First-principles data

AM05 run on Ti2VCu3 in P3m1, at 6 GPa finished: volume = 13 Å3/atom